Calculated properties

compound & symmetry & theory & result \\
\hline
Ac3CuCl3 & Pm-3m & r²SCAN+rVV10 & magnetic moment 0.0 μ_B/atom \\
NaYO4 & Fddd & a learned potential, on a structure that the potential relaxed and DFT didn't & volume of the MLFF-optimized structure without DFT optimization 12.28 A^3/atom; E_f (MLIP energy and geometry, not DFT-relaxed) -2.027 eV/atom; MLIP energy above competing phases (MLIP-relaxed structure, no DFT relaxation) 93 meV/atom \\
NH4InBr2 & Pmm2 & r²SCAN+rVV10 & E_f -0.6 eV/atom \\
BeThN2 & C2/m & the learned potential PET-MAD, at its own relaxed structure and not DFT's & volume of the structure optimised with an ML potential alone 14.98 A^3/atom; ΔEf (MLIP-only relaxation) -1.440 eV/atom; energy above the convex hull after relaxation with a machine-learned potential alone 152 meV/atom \\